Simulation summary

crystal	system	theory	remark	result
Si(111), with one H on each top Si atom	etch step (*Si)3Si• + CH3Cl(g) → (*Si)3SiCl + CH3(g) (the dangling bond taking Cl from CH3Cl), 1.15 nm² cell	transition-state theory on HSE06-D3(BJ)//r²SCAN+rVV10 with a ωB97M-V cluster correction	r2SCAN+rVV10 missed its lab check on barriers; semilocal DFT tends to lower or remove radicals' barriers	log₁₀[r(1 Torr, 25 °C)/s⁻¹] for reaction from the gas phase (r per free site) -2.5; log₁₀[r(1 Torr, 250 °C)/s⁻¹] for reaction from the gas phase (r per free site) 0.1; log₁₀[r(1 Torr, 600 °C)/s⁻¹] for reaction from the gas phase (r per free site) 1.8; log10 of the rate constant in s⁻¹ for passage from the adsorbed state through the TS at 25 °C 3.4; log10 of the rate constant in s⁻¹ for passage from the adsorbed state through the TS at 250 °C 7.3
otherwise H-covered (0001̄) surface of 4H-SiC	reaction C2H4(g) → C2H4* (addition to dangling bonds; one C atom bonds to each site) at two neighbouring top atoms (bare C and bare C), surface supercell of 0.98 nm²	transition-state theory on rev-vdW-DF2//r²SCAN+rVV10	r2SCAN+rVV10 missed its lab check on barriers; a spin crossing wasn't calculated; its electronic state is in doubt	log10 of the gas-surface reaction rate in s⁻¹ per free site at a reactant gas pressure of 1 Torr and 1100 °C 3.2; log10 of the gas-surface reaction rate in s⁻¹ per free site at a reactant gas pressure of 1 Torr and 1350 °C 3.2; log10 of the gas-surface reaction rate in s⁻¹ per free site at a reactant gas pressure of 1 Torr and 1600 °C 3.2
otherwise H-covered Si(001)-2×1	reaction SiH3Cl(g) → SiH3* + Cl* (dissociative adsorption; SiH3 goes to the Ge atom and Cl to the Si atom) at the two atoms of one dimer (bare Si and bare Ge), 2.36 nm² cell	transition-state theory on ωB97M-V//r²SCAN+rVV10	r2SCAN+rVV10 missed its lab check on barriers	log10 of the gas-surface reaction rate in s⁻¹ per free site at a reactant gas pressure of 1 Torr and 400 °C 3.1; log10 of the gas-surface reaction rate in s⁻¹ per free site at a reactant gas pressure of 1 Torr and 600 °C 2.9; log10 of the gas-surface reaction rate in s⁻¹ per free site at a reactant gas pressure of 1 Torr and 800 °C 2.8; log10 of the gas-surface reaction rate in s⁻¹ per free site at a reactant gas pressure of 1 Torr and 1000 °C 2.7; common logarithm of the rate constant in s⁻¹ for the adsorbed reactant to cross the barrier at 400 °C 9.6; common logarithm of the rate constant in s⁻¹ for the adsorbed reactant to cross the barrier at 600 °C 10.1
Ge(100)-(2×1), with one H on each dimer atom	etch step (*Ge)2(*GeH)GeF + HF(g) → (*Ge)(*GeH)GeF2 + *GeH (HF breaking the Ge-Ge back bond), 1.28 nm² cell	transition-state theory on HSE06-D3(BJ)//r²SCAN+rVV10	r2SCAN+rVV10 missed its lab check on barriers	log₁₀[r(1 Torr, 25 °C)/s⁻¹] for reaction from the gas phase (r per free site) -19.4; log₁₀[r(1 Torr, 250 °C)/s⁻¹] for reaction from the gas phase (r per free site) -9.9; log₁₀[r(1 Torr, 600 °C)/s⁻¹] for reaction from the gas phase (r per free site) -4.7; log10 of the rate constant in s⁻¹ for passage from the adsorbed state through the TS at 25 °C -17.2; log10 of the rate constant in s⁻¹ for passage from the adsorbed state through the TS at 250 °C -4.6; log10 of the rate constant in s⁻¹ for passage from the adsorbed state through the TS at 600 °C 2.2
α-quartz SiO2(0001) with 9.7 F per nm²	etch step (*O)2SiF2 + ClF3(g) → (*O)SiF3 + *OClF2 (ClF3 breaking the Si-O back bond), cell area 1.44 nm²	transition-state theory on HSE06-D3(BJ)//r²SCAN+rVV10	r2SCAN+rVV10 missed its lab check on barriers; a lower path may exist	log10 of the rate of passing over the activation barrier in s⁻¹ per available site, gas reactant at 1 Torr, 25 °C -24.9; log10 of the rate of passing over the activation barrier in s⁻¹ per available site, gas reactant at 1 Torr, 250 °C -14.3; log10 of the rate of passing over the activation barrier in s⁻¹ per available site, gas reactant at 1 Torr, 600 °C -8.5; lg(k/s⁻¹) at 25 °C, reactant already adsorbed -16.9; lg(k/s⁻¹) at 250 °C, reactant already adsorbed -5.3
fluorinated monoclinic HfO2(-111), with 18.3 F per nm²	ligand transfer F* + SiCl3(CH3) → Cl* + SiFCl2(CH3), which hands Cl to a top Hf atom (originally bonded to 5 F and 3 O), 1.31 nm² cell	transition-state theory on r²SCAN+rVV10	this method missed its lab check on barriers; the products lie above the transition state; the starting site has a lower form; the surface is metastable, as it has a lower form	log10 of the rate of passing over the activation barrier in s⁻¹ per available site, gas reactant at 1 Torr, 150 °C -7.6; log10 of the rate of passing over the activation barrier in s⁻¹ per available site, gas reactant at 1 Torr, 250 °C -6.1; log10 of the rate of passing over the activation barrier in s⁻¹ per available site, gas reactant at 1 Torr, 350 °C -5.1; lg(k/s⁻¹) at 150 °C, reactant already adsorbed -1.3; lg(k/s⁻¹) at 250 °C, reactant already adsorbed 1.0; lg(k/s⁻¹) at 350 °C, reactant already adsorbed 2.6
a-Si₃N₄ surface model with 4.3 NH₂ sites and 4.3 NH sites per nm²	etch step (*N)2(*NH)Si(NH2) + HF(g) → (*N)2(*NH)SiF + NH3(g) (HF replacing NH2), Si site with initial Si-N bond lengths of 1.71, 1.71, 1.81 and 1.85 Å, cleavage of the 1.71 Å bond, 1.16 nm² surface cell	transition-state theory on rev-vdW-DF2//r²SCAN+rVV10	r2SCAN+rVV10 missed its lab check on barriers; its edge-sharing tetrahedra may be unusually reactive; one patch of a glass that a learned potential made; one site of one small amorphous model; other bonds change too; the surface is metastable, as it has a lower form	log₁₀[r(1 Torr, 25 °C)/s⁻¹] for reaction from the gas phase (r per free site) -1.2; log₁₀[r(1 Torr, 250 °C)/s⁻¹] for reaction from the gas phase (r per free site) 0.2; log₁₀[r(1 Torr, 600 °C)/s⁻¹] for reaction from the gas phase (r per free site) 0.9